Calculated properties

Hf2Zr2SnS10 (P-3m1) (+1.5% biaxial strain in the (0001) plane, other dimensions held) was studied in PBEsol, where its mean electron mass equals 0.55 electron masses. TiSn3S5Se3 (P3m1) was studied in PBE+D3(BJ) (remark: doubtful: the gap is so narrow that the bands may be inverted), where its mean electron mass equals 0.84 electron masses. Within LDA, tetragonal B3P2As (I-4m2) (uniaxially strained by +0.5% along [100]) is found to have a mean electron mass of 0.33 electron masses. Within PBE, rhombohedral ScInGa2O6 (R3) is found to have a mean electron mass of 0.29 electron masses. tetragonal Ba2SnTiO6 (P4/mmm) (uniaxially strained by +2% along [100]) was studied in PBE, where its mean electron mass equals 0.29 electron masses. monoclinic Ga5AlP6 (Cm) (uniaxially strained by -3% along [010]) was studied in PBE+D3, where its mean electron mass equals 0.33 electron masses. Within r2SCAN, monoclinic GeTi2O6 (C2) is found to have a mean electron mass of 1.98 electron masses. Within PBE+D3(BJ), rhombohedral CsIF2 (R-3m) is found to have a mean electron mass of 1.07 electron masses. monoclinic LiFeS2O8 (C2/m) was studied in PBEsol (remark: doubtful), where its mean electron mass equals 3.30 electron masses. SnGeN2 (Ima2) was studied in GLLB-SC, where its mean electron mass equals 0.29 electron masses. cubic Tl3IrF6 (Fm-3m) was studied in PBE, where its mean electron mass equals 0.48 electron masses. monoclinic LuScSi2O7 (C2/c) was studied in mBJ (remark: doubtful), where its mean electron mass equals 8.49 electron masses. Within r2SCAN, tetragonal PTO (P4mm) (under an applied pressure of 8 GPa) (remark: doubtful) is found to have a mean electron mass of 0.77 electron masses. In the lab, Si3N4 (amorphous) shows an electron mass of 0.5 m_e (film, approximate value). α-Si3N4 (P31c) (+1.5% biaxial strain in the (0001) plane, other dimensions held) was studied in PBEsol, where its mean electron mass equals 0.73 electron masses. trigonal Cs4RhCuC4 (P-3m1) ((11-20)-plane biaxial strain: +4.5%, cell clamped out of plane) was studied in PBEsol (remark: doubtful), where its mean electron mass equals 0.61 electron masses. In the lab, SiO2 (amorphous) shows an electron mass of 0.5 m_e (film, tunnelling effective mass, thermally grown thin oxide, Fowler-Nordheim tunnelling). alpha-quartz silica (P3221) (uniaxially strained by +3% along [0001]) was studied in PBEsol, where its mean electron mass equals 3.25 electron masses. trigonal Rb3Cl2Br (P-3m1) was studied in PBE, where its mean electron mass equals 0.36 electron masses. Within LAK, In4AlN2As3 (C2) is found to have a mean electron mass of 0.05 electron masses. Within PBEsol, monoclinic GeHf3O8 (C2) (shear strain of +1.12% between the [001] and [010] directions) is found to have a mean electron mass of 0.71 electron masses. Within LDA, tetragonal Sr2MnO4 (I4/mmm) (shear strain of +2.25% between the [100] and [001] directions) (remark: doubtful) is found to have a mean electron mass of 0.40 electron masses. monoclinic SnSi2Ge3 (Cc) ((001)-plane biaxial strain: +1.5%) was studied in r2SCAN, where its mean electron mass equals 0.13 electron masses. Within optB88-vdW, tetragonal ordered Mg0.5Zn0.5O (P-4m2) is found to have a mean electron mass of 0.26 electron masses. Within WC, monoclinic ordered Hf0.25Ti0.75O2 (Cm) ((001)-plane biaxial strain: -1.2%) (remark: doubtful) is found to have a mean electron mass of 2.20 electron masses. Within vdW-DF-cx, trigonal MgZn5Se3Te3 (P3m1) (shear strain of +3.38% between the [11-20] and [0001] directions) (remark: doubtful: the differences between the cells may be largely numerical noise or rounding) is found to have a mean electron mass of 0.12 electron masses.